At the rev-vdW-DF2 level, Rh4PdAl5 (P4/mmm) shows an average DOS within approximately ±0.4 eV of the Fermi level of 0.306 states/eV per atom.

According to r2SCAN+rVV10, Sr2Pd2Ag (P4/mbm) has an average DOS within approximately ±0.4 eV of the Fermi level of 0.425 states/eV per atom.